Computed values

- monoclinic Ga2O3, pair made of a vacancy on the Ga sublattice and a Sn substitutional on Ga, charge -1, spin 1/2, on the Ga site with 4 O at a mean 1.84 Å and the Ga site with 4 O at a mean 1.84 Å, about Cs symmetry, nucleus: Ga with 4 O at 1.83 to 1.86 Å, 3.27 Å from the atom with the most spin, mean of 2 alike: HSE06 (remark: this charge is never the stable one; the isotropic part lacks core polarization) principal ⁶⁹Ga hyperfine value (smallest in size) -2.72 MHz, principal ⁶⁹Ga hyperfine value (middle in size) -3.80 MHz, principal ⁶⁹Ga hyperfine value (largest in size) -4.05 MHz
- wurtzite GaN [P63mc], pair made of a Mn substitutional on Ga and a Ca substitutional on Ga, charge +1, spin 1, about Cs symmetry, nucleus: Ga with 4 N at 1.92 to 2.03 Å, 3.2 Å from the atom with the most spin, mean of 2 alike: HSE06 (remark: the isotropic part lacks core polarization) principal ⁶⁹Ga hyperfine value (smallest in size) 25.2 MHz, principal ⁶⁹Ga hyperfine value (middle in size) 25.5 MHz, principal ⁶⁹Ga hyperfine value (largest in size) 31.0 MHz
- zincblende GaP [F-43m], P antisite on the Ga site, charge -1, spin 1/2, about C3v symmetry, nucleus: Ga with 4 P at 2.36 Å, 7.77 Å from the atom with the most spin, mean of 6 alike: HSE06 (remark: the isotropic part lacks core polarization) principal ⁶⁹Ga hyperfine value (smallest in size) 43.5 MHz, principal ⁶⁹Ga hyperfine value (middle in size) 43.8 MHz, principal ⁶⁹Ga hyperfine value (largest in size) 46.9 MHz
- zinc-blende GaAs [F-43m], S on As's site next to a vacancy of Ga, charge -1, spin 1/2, about Cs symmetry, nucleus: Ga with 4 As at 2.44 to 2.47 Å, 2.44 Å from the atom with the most spin, mean of 2 alike: HSE06 (remark: the isotropic part lacks core polarization) principal ⁶⁹Ga hyperfine value (smallest in size) -31.2 MHz, principal ⁶⁹Ga hyperfine value (middle in size) -36.0 MHz, principal ⁶⁹Ga hyperfine value (largest in size) -38.0 MHz
- HfZrO4 [Pc], pair made of a vacancy on the O sublattice and a Ga substitutional on Hf, polar orthorhombic phase, Hf and Zr in alternate (001) planes, charge 0, spin 1/2, on the O site with 2 Hf and 1 Zr at a mean 2.11 Å, about C1 symmetry, nucleus: Ga with 5 O at 1.99 to 2.27 Å, part of the defect and with the most spin: HSE06 (remark: this charge is never the stable one; the isotropic part lacks core polarization) principal ⁶⁹Ga hyperfine value (smallest in size) 3280 MHz, principal ⁶⁹Ga hyperfine value (middle in size) 3281 MHz, principal ⁶⁹Ga hyperfine value (largest in size) 3425 MHz